First-principles data

When CdPb3Te4 [No. 74] is calculated with GFN1-xTB (tight binding), the shear modulus (Hill average) is 34.98 GPa, the Young's modulus (Hill average) is 91.32 GPa, the highest zone-centre vibration of the computed cell is 147.1 cm⁻¹, the energy relative to the P4/mmm order is -5.831 meV/atom, the Poisson's ratio (Hill average) is 0.305 and the longitudinal speed of sound in a polycrystal is 3.800 km/s.